Computed values

CoNiGeSi (space group #26), -4.5% uniaxial strain along [100] / DFT-r2SCAN / density of states within about 0.2 eV of the Fermi level 0.341 states/eV per atom
MoAl2 (space group #225) / DFT-r2SCAN / density of states within about 0.2 eV of the Fermi level 0.510 states/eV per atom / mean Fermi velocity 5.923 10⁵ m/s / spin polarisation near the Fermi level -24.91 %